Computed values

compound  symmetry  system  functional  remark  result
Sn<sub>3</sub>Ti<sub>2</sub>  Cmce  -  r2SCAN, with faces that a learned potential relaxed and DFT didn't  -  formation energy of a 5 nm nanoparticle from MLIP-relaxed slabs (no DFT relaxation) -0.084 eV/atom
Ni<sub>7</sub>Ta<sub>2</sub>  C2/m  (11-3) surface, no spin  r²SCAN  -  WF 4.9 eV
Mo<sub>12</sub>YGd<sub>7</sub>O<sub>48</sub>  Cm  -  HSE  -  calculated band gap with SOC 5.05 eV
AlSc<sub>2</sub>B<sub>2</sub>  Cmmm  -  r²SCAN  -  magnetization M 0.0 Bohr magnetons per atom
La10S19  P42/n  -  HSE  -  calculated band gap E<sub>g</sub> 1.4 eV
GaSe<sub>2</sub>  P-1  neutral Ga vacancy defect  r2SCAN+rVV10  -  change in net magnetic moment per vacancy 1 Bohr magnetons
columbite manganese(II) niobate  -  -  r2SCAN+U  -  calculated band gap E<sub>g</sub> 2.7 eV
PaNaO<sub>3</sub>  Pm-3m  (310) surface  r2SCAN+rVV10  perhaps lowered by a distortion  surface energy per unit area 1.1 J/m2